We ran ωB97M-V/SMD//B3LYP-D4 with no outer waters on aqueous [TiF4(OH)(H2O)]²⁻ (octahedral, doublet) and found that its lowest Wiberg bond order from Ti to F is 0.42, its highest Wiberg bond order from Ti to F is 0.54, its Wiberg bond order from Ti to hydroxide is 0.62 and its Wiberg bond order from Ti to water is 0.17.

We ran r²SCAN+rVV10 + harmonic transition-state theory on rescaled r²SCAN geometries and vibrations on F_i migration in hexagonal Ta2AlC (P63/mmc, hexagonal) (slowest direction, parallel to [001]) (remark: not checked against measurements; one saddle of the network is mostly a move of host atoms, with an assumed prefactor) and found that its log10 of the diffusivity in m²/s (100 °C) is -116.6, its log10 of the diffusivity in m²/s (400 °C) is -67.3, its log10 of the diffusivity in m²/s (800 °C) is -44.4, its activation energy of diffusion (Arrhenius slope at 400 °C) is 8.21 eV and its log10 of the diffusion prefactor D0 in m²/s (400 °C) is -5.8.

We ran r²SCAN+rVV10//rev-vdW-DF2 on the reaction Mo(CH2CHCH2)Cp(CO)2* → Mo(cyclo[CCHCHCHCH])(CH2CHCH2)(CO)2* + H* on Mo(321) precovered with 1.8 (Cp) per nm² (lateral cell area: 1.67 nm²) (remark: the same calculation in rev-vdW-DF2 missed its lab check on clean surfaces' barriers; the clean surface was searched harder than the layer) and found that its energy of the transition state less that on the clean surface, both relative to the gas is 0.52 eV.

When a 6-atom Bi cluster on Ru(0001), with a full layer of H in fcc hollows (lowest flat-lying form) is calculated with r²SCAN+rVV10 (remark: the flat form may be barely stable, or a saddle), the shortest Bi-Bi distance within the cluster is 3.14 Å, the shortest distance to a surface H atom is 2.26 Å, the net Bader charge on the cluster is 1.57 e, the net Hirshfeld spin moment on the cluster is 0.0 μB and the adhesion energy against the free cluster frozen in this shape (positive if bound) is 7.99 eV.

We ran LC-ωPBE-D3(BJ)/SMD//B3LYP-D4 on the Si-N bond-breaking reaction in wet etching of silicon nitride by aqueous H3PO4 plus H3O⁺ (cluster model Si(NHSiH3)(NH2)2-NHSiH3) (with 3 extra water molecules treated explicitly, 1 mol L⁻¹ preassembled etchant, via an associative pathway) (remark: this method missed its lab check) and found that its Gibbs energy of the reactant complex relative to the separated reactants (25 °C) is -30.7 kJ/mol, its Gibbs energy of the first transition state relative to the separated reactants (Si-O forms, 25 °C) is -16.7 kJ/mol, its Gibbs energy of the first intermediate relative to the separated reactants (adduct, 25 °C) is -90.1 kJ/mol, its Gibbs energy of the second transition state relative to the separated reactants (H transfer, 25 °C) is -66.2 kJ/mol, its Gibbs energy of the second intermediate relative to the separated reactants (adduct, 25 °C) is -78.5 kJ/mol and its Gibbs energy of the third transition state relative to the separated reactants (H transfer, 25 °C) is -58.0 kJ/mol.

We ran DFT-HSE06 on the O_P–Si_Ga pair in cubic gallium(III) phosphide (charge +1, spin 1/2, about Cs symmetry, nucleus: Ga with 4 P at 2.36 to 2.39 Å, 3.82 Å from the atom with the most spin, mean of 2 alike) (remark: this charge is never the stable one) and found that its net spin on the atom (in its Voronoi cell) is 0.010 electrons, its net s spin on the atom (in its PAW sphere) is 0.003 electrons, its net p spin on the atom (in its PAW sphere) is 0.004 electrons and its net d spin on the atom (in its PAW sphere) is 0.001 electrons.

When an O atom (bonded to 4 Zn at 1.91 to 2.11 Å) in amorphous In-Zn-O with In:Zn = 1:5 (pristine, quenched model 4) is calculated with DFT-r2SCAN (remark: such values missed their lab check; a learned potential made the glass), the quadrupole coupling C_Q of ¹⁷O is 3.78 MHz and the field-gradient asymmetry η is 0.03.

We ran DFT-HSE06 on a Co_Zr center in m-zirconium oxide (charge +2, spin 5/2, about C1 symmetry, nucleus: O with 1 Co at 1.92 Å and 3 Zr at 2.21 to 2.40 Å, 1.92 Å from the atom with the most spin) (remark: a lower, rearranged state exists; the ground state is unsure) and found that its isotropic ¹⁷O hyperfine coupling a is -4.08 MHz, its axial ¹⁷O hyperfine coupling b (A∥ = a + 2b) is 1.86 MHz, its quadrupole coupling eQVzz/h of ¹⁷O is -4.42 MHz, its field-gradient asymmetry η is 0.40, its net spin on the atom (in its Voronoi cell) is 0.057 electrons and its net s spin on the atom (in its PAW sphere) is 0.003 electrons.

When CH3N(C)CH(O)CHN(C)CH3* → CH3N(C)CHCHO* + CH3NC* on Co(0001) is calculated with harmonic transition-state theory on r²SCAN+rVV10//rev-vdW-DF2 (remark: the same calculation in rev-vdW-DF2 missed its lab check on barriers), the log10 of the forward rate constant in s⁻¹ (200 °C) is 13.0, the log10 of the forward rate constant in s⁻¹ (300 °C) is 13.1, the log10 of the forward rate constant in s⁻¹ (400 °C) is 13.1 and the log10 of the backward rate constant in s⁻¹ (300 °C, per site at unit coverages) is 5.4.

We ran rev-vdW-DF2 on a 6-layer stack of BN in Ab Bc Ca Bc Ca Bc stacking (stacking order: bottom → top, anions: uppercase) (remark: not checked against measurements) and found that its lattice constant (fixed at the lone layer's) is 2.509 Å, its electrostatic potential step (vacuum above minus below) is 141.1 mV and its out-of-plane 2D polarization (positive upward) is 1.249 pC/m.

We ran DFT-r2SCAN on H interstitial (H_i) near the interface, o-Hf0.5Zr0.5O2(100) on a-SiO2 (6.4 Å into the amorphous SiO2 from interface 1, bonded to 1 O at charge +1, bonded to 1 Si at charge -1, Fermi level at the VBM of orthorhombic Hf0.5Zr0.5O2, against H2 molecules) (remark: one site in one model; the H stays a proton, with its electrons on the stack's own atoms; not checked against measurements) and found that its formation energy (charge 0) is 2.20 eV.

When the ligand transfer F* + Si(CH3)4 → CH3* + SiF(CH3)3, which hands CH3 to a top Ga atom (originally bonded to 3 N and 3 F) on GaN (0001) slab carrying 0.75 F per top Ga (A = 1.40 nm² per surface cell) is calculated with ωB97M-V//r²SCAN+rVV10 (remark: r2SCAN+rVV10 missed its lab check on barriers; a higher saddle may lie on the way; the polar slab has an unscreened field), the activation barrier (from the adsorbed state) is 0.45 eV, the transition-state energy (relative to the separated reactants) is -0.52 eV and the reverse barrier (from the adsorbed products) is 1.16 eV.

When Cd adatom on free-standing 1L 1H-MoTe2 with one V_Mo point defect (at its energetically most favourable site) is calculated with r²SCAN+rVV10, the distance from the sheet's mid-plane is 0.00 Å, the Bader charge of Cd is 0.56 e, the Hirshfeld moment of Cd is 0.07 μB, the net spin moment is 4 μB and the shortest Cd-Te distance is 2.88 Å.

When a Cl atom (in Cl3Nb; bonded to Nb; Cl-Nb 2.31 Å) of reacted NbCl5 (split into Cl3Nb (on Al and Ru) and 2 × Cl (on Al and Ru)) on pristine RuAl (110) facet (at a coverage of 1.00/nm²) is calculated with RPBE ΔSCF on r²SCAN+rVV10 geometries (remark: not checked against measurements; other products may be lower), the core-level Cl 2p3/2 binding-energy shift (relative to Cl bonded to Nb in gaseous NbCl5, a mean over 5 such atoms, after adding the adsorbate-free surface's work function) is -2.80 eV.

When an Ir_In center in monoclinic ordered In0.125Al0.875N (Cm, monoclinic) (alloy with ordered site occupancies) is calculated with DD-RSH-CAM, the emission width at 300 K (hole capture at charge 0) is 0.58 eV.

When a Cu_La center in A-lanthanum(III) oxide (dopant-favourable growth limit, (Δμ_Cu, Δμ_La) = (-0.62, -7.53) eV with respect to the elements) is calculated with r²SCAN with HSE06 band edges (remark: a lower state may be missing; not checked against measurements), the formation energy with Fermi level at valence band top (charge -3) is 11.09 eV.

When dissolved Au in HfC (Fm-3m) (rich limits set by the pure elements or spontaneous vacancies, ignoring other compounds) is calculated with DFT-r2SCAN (remark: not checked against measurements), the equilibrium activation energy of diffusion as an interstitial, from its most stable site (Hf-rich) is 7.98 eV and the equilibrium activation energy of diffusion as an interstitial, from its most stable site (C-rich) is 6.54 eV.

When AlN in the flat-layer P6_3/mmc-type hexagonal structure (planarity imposed), cation sites 6.25% occupied by Si and 2.08% vacant for charge neutrality (in-plane lattice fixed to that of wurtzite (0001) at +1% biaxial strain, one Al44Si3N48 special quasirandom structure) is calculated with r²SCAN+rVV10, the volume per cation site is 18.44 Å³, the c/a ratio is 1.395 and the mean in-plane stress (positive if tensile) is -24.9 GPa.

When the recoil ejection of HfBr from the surface of (-111) surface of monoclinic HfO2, originally clean, then dosed with 0.8 HBr per nm² (outward-normal kick to the whole HfBr group incl. shared ligands, 6 Hf-O and 2 Br-Hf bonds to the surface, Hf 2.03 Å below the highest atom, 1.31 nm² cell, 0 K) is calculated with r²SCAN molecular dynamics (remark: not checked against measurements), the outward kinetic energy left to the HfBrO2 once it has escaped (estimated after a recoil of 33.62 eV) is 11.42 eV.

When the reaction W-O + H2S → W-SH + H-O of one molecule with one W-O bond in amorphous WO3 (at one 1.7 Å bond picked for a low product, with the attacked W bonded to 4 O, and the leaving O to 1 W) is calculated with rev-vdW-DF2 on r²SCAN+rVV10 geometries (remark: not checked against measurements; a learned potential made the glass; other bonds change too; its cells are open ones, with large voids; the search is unsure in glasses with a metal), the energy of the molecule beside the bond before it reacts (relative to the free gas and the empty glass) is -0.30 eV.

When a F_i center in cubic vanadium monocarbide (VC) (Fm-3m, cubic) (most stable configuration, F on the site of a displaced C atom, 6 V and 4 C neighboring F, host C left off lattice positions) is calculated with DFT-r2SCAN (remark: run without spin, though r2SCAN would give the crystal moments), the vibrational energy ħω of F in the fixed host (lowest of three modes) is 32 meV, the vibrational energy ħω of F in the fixed host (middle of three modes) is 32 meV and the vibrational energy ħω of F in the fixed host (highest of three modes) is 42 meV.

We ran harmonic transition-state theory on optB88-vdW//rev-vdW-DF2 on the reaction CoCp(CO)2* → Co(cyclo[CCHCHCHCH])(CO)2* + H* on Co/Si-terminated CoSi2(110) (remark: the same calculation in rev-vdW-DF2 missed its lab check on barriers; it probably has a faster way to split) and found that its log10 of the forward rate constant in s⁻¹ (200 °C) is 4.0, its log10 of the forward rate constant in s⁻¹ (300 °C) is 5.6, its log10 of the forward rate constant in s⁻¹ (400 °C) is 6.8, its log10 of the backward rate constant in s⁻¹ (300 °C, per site at unit coverages) is 1.8 and its log10 of the reaction probability per collision from the gas (300 °C) is 0.0.

We ran rev-vdW-DF2 on Au_6 on β-Si3N4(10-10) (4.5 NH2 nm⁻² and 4.5 NH nm⁻²) (putative global minimum, unreacted with the surface) (remark: the same calculation in r2SCAN+rVV10 missed its lab check; may include a change of the surface itself) and found that its binding energy per atom against isolated adatoms (positive if bound) is 1.35 eV and its energy to detach one atom as an isolated adatom is 2.03 eV.

When a vacant O site near the interface of SiO2 on both polar faces of GaN (2.8 Å into the amorphous SiO2 from interface 2, the N face, (000-1), of GaN against SiO2, total charge 0, reaction: Si-Si + H2 → Si-H + H-Si) is calculated with r²SCAN+rVV10 + transition-state theory with a kT/h prefactor (remark: one path at one site in one model; not checked against measurements), the log10 of the zero-point-corrected forward rate per second (at 125 °C) is -1.7, the log10 of the zero-point-corrected forward rate per second (at 400 °C) is 4.5, the log10 of the zero-point-corrected reverse rate per second (at 125 °C) is -20.7 and the log10 of the zero-point-corrected reverse rate per second (at 400 °C) is -6.7.

We ran r²SCAN+rVV10 on the reaction Si-CH3 + H2S → Si-SH + CH4 of one molecule with one Si-CH3 bond in Si22C22O33H66 model of organosilicate glass (SiCOH) with a methyl-to-silicon ratio of 1 (attack on Si bonded to 2 O and 2 C, cleaving one 1.85 Å bond to C that carries 3 H and 1 Si, at 111°, 111° and 112° to that bond, site chosen for low product energy) (remark: this method missed its lab check on reaction energies; the glass is a bond-switching model) and found that its reaction energy (from the free gas and the empty glass, with the by-product removed to the gas, negative if favourable) is -0.81 eV.

When the band of the O-H stretch of OH bonded to Hf (the higher in wavenumber of 2 such; one mode per cell) at the reacting site after the step Hf-O-H* + SiMe3(NMe2) → Hf-O-SiMe3* + HNMe2 (earlier: HfCl4 binds at O-H and loses Cl as HCl, then H2O replaces the grafted group's Cl with OH, releasing HCl (three times)) on α-cristobalite SiO2(101) with 4.9 single silanols per nm² (1.6 nm² cell) is calculated with r²SCAN+rVV10 (remark: such values missed their lab check in r2SCAN+rVV10; the product may have lower forms), the harmonic wavenumber is 3857 cm-1, the anharmonic wavenumber (Morse estimate) is 3671 cm-1 and the harmonic wavenumber with D in place of H is 2809 cm-1.

We ran rev-vdW-DF2 on the elementary step SiHCl3* → SiCl3* + H* on δ-phase Ni2Si(100) in the b < a < c axis setting (Ni termination) with Cl pre-adsorbed at 5.7 per nm² (lateral cell area: 1.05 nm²) (remark: this method missed its lab check on clean surfaces' barriers) and found that its activation barrier from the adsorbed reactant is 0.19 eV, its energy of the transition state relative to the gas-phase reactant is -0.74 eV and its energy of the transition state less that on the clean surface, both relative to the gas is 0.79 eV.

We ran r²SCAN+rVV10 on the band of the rock of CH3 bonded to Si (mixed with the bend of OH bonded to two Al; 4 modes per cell) at the reacting site before the step O-H* + O-SiMe2(NMe2)* → (O)2SiMe2* + HNMe2 (earlier: SiMe2(NMe2)2 binds at O-H and loses NMe2 as HNMe2) on hydroxylated α-Al2O3(0001), with 15.3 bridging OH per nm² (1.4 nm² cell) (remark: not checked against measurements) and found that its infrared intensity (per cell, field normal to the surface) is 9.1 km/mol.

When an ordered monolayer of the carboxylic acid C11H5F17O2 (R-COOH → RCOO* + ½ H2, R = 1H,1H,2H,2H-perfluorodecyl) on bare Pt(111) (2.5 molecules per nm², 1 per cell) is calculated with rev-vdW-DF2 (remark: this kind of calculation missed its lab check; such tilts were far too large), the tilt of the tails from the surface normal is 52 degrees.

When an O atom (bonded to 3 In at 2.07 to 2.20 Å) in amorphous In-Ga oxide (In:Ga = 2:1) (defect-free, quenched sample 4) is calculated with HSE06 on r²SCAN geometries (remark: such values missed their lab check; a learned potential made the glass), the quadrupole coupling C_Q of ¹⁷O is 2.76 MHz.

We ran PBEsol ΔSCF on r²SCAN+rVV10 geometries on an Al atom (bonded to 4 Cl) of intact adsorbed Al2Cl6 on bare Cu(111) (coverage 1.14 per nm²) (remark: not checked against measurements; partly dissociated, with a bond stretched by over 18%; at best metastable, as a reacted form is lower) and found that its core-level Al 2p3/2 binding-energy shift (relative to Al bonded to 4 Cl in gaseous Al2Cl6, after adding the adsorbate-free surface's work function) is -2.37 eV.

We ran DFT-r2SCAN on lutetium-doped HfO2, monoclinic P21/c polymorph, 6.25% cation-site substitution, 1.56% of O sites vacant as compensation (coherent with the (111) plane of the polar phase at -2% biaxial strain, in its own most stable orientation, one SQS supercell (Hf30Lu2O63)) (remark: not checked against measurements; the monoclinic phase is strongly distorted) and found that its shortest edge of the pseudocubic cell is 5.052 Å, its middle edge of the pseudocubic cell is 5.157 Å and its longest edge of the pseudocubic cell is 5.354 Å.